Simulation summary

Cu$_{2}$BaP$_{2}$(100) surface (P4/nmm), 4.2 Å film by r2SCAN => average DOS within approximately ±0.2 eV of the Fermi level 0.415 states/eV per atom
ScZrGe4 (Amm2), (010) surface, 7.6 Å film by LDA => average DOS within approximately ±0.2 eV of the Fermi level 0.713 states/eV per atom
TiZr$_{2}$Si$_{2}$(100) surface (P4/mbm), 6.8 Å film by HSE06 => average DOS within approximately ±0.2 eV of the Fermi level 0.984 states/eV per atom
In$_{3}$RhIr$_{2}$Mg$_{3}$ (P$\bar{6}$2m) by HISS => average DOS within approximately ±0.2 eV of the Fermi level 0.282 states/eV per atom
Al$_{2}$Ga$_{2}$Mg(100) surface (I4/mmm), 6.2 Å film by r2SCAN => average DOS within approximately ±0.2 eV of the Fermi level 0.340 states/eV per atom
Fe (P6/mmm) by PBEsol+SOC => average DOS within approximately ±0.2 eV of the Fermi level 1.758 states/eV per atom, highest spin magnetic moment among all atomic sites 0.007 μ_B [experiment: Fe (γ, Fm-3m): ordered moment 0.7 μB (for Fe, neutron diffraction)]
Ni$_{7}$Pt$_{3}$ (Pmm2) by HSE06 => average DOS within approximately ±0.2 eV of the Fermi level 0.328 states/eV per atom, near-E$_{F}$ spin polarization -23.86 %, highest spin magnetic moment among all atomic sites 1.270 μ_B
Ta4NbMo5 (P4/mmm), (110) surface, 9.0 Å film by PBEsol (remark: doubtful) => average DOS within approximately ±0.2 eV of the Fermi level 0.797 states/eV per atom